Calculated properties

[DFT-PBEsol] HfTiGe2O8 (I-42m), on the lattice of HfTiZr2O8: mean distance to the nearest neighbour = 1.932 Å, mean distance from the Ge site to its 4 nearest neighbours = 1.963 Å
[DFT-PBEsol] Zr2Ti2Si3Ge (Pm, #6), under +2.25% shear between [100] and [001]: mean distance to the nearest neighbour = 2.547 Å, shortest distance from Ti to its first shell of neighbours = 2.560 Å, longest distance from Ti to its first shell of neighbours = 2.841 Å
[DFT-PBE] TiMoC (I-4m2, #119), (001) plane strained biaxially by +1%, remaining dimensions unchanged: mean distance to the nearest neighbour = 2.045 Å, shortest distance from Mo to its first shell of neighbours = 2.000 Å, longest distance from Mo to its first shell of neighbours = 2.160 Å
[DFT-PBEsol] ZrTaC2 (P4/mmm), +6.75% shear strain between [001] and [110]: mean distance to the nearest neighbour = 2.266 Å, shortest distance from C to its first shell of neighbours = 2.266 Å, longest distance from C to its first shell of neighbours = 2.279 Å
[DFT-r2SCAN] Sn4Ge2HfSiO16 (Fmmm), +1.2% shear strain between [001] and [010]: mean distance to the nearest neighbour = 1.928 Å, shortest distance from Ge to its first shell of neighbours = 1.886 Å, longest distance from Ge to its first shell of neighbours = 2.019 Å
[DFT-PBE] BaSrZrTiO6 (Pmmm), -2.4% uniaxial strain along [010], other dimensions held: mean distance to the nearest neighbour = 2.157 Å, shortest distance from Sr to its first shell of neighbours = 2.816 Å, longest distance from Sr to its first shell of neighbours = 2.887 Å
[DFT-PBEsol] CsKHfF6 (P3m1), on the lattice of CsRbHfF6: mean distance to the nearest neighbour = 2.199 Å, mean distance from the K site to its 12 nearest neighbours = 3.168 Å
[DFT-r2SCAN] BaCaTi2O6 (P4/mmm, #123), constrained to the BaSrTi2O6 lattice: mean distance to the nearest neighbour = 2.121 Å, mean distance from the Ca site to its 12 nearest neighbours = 2.747 Å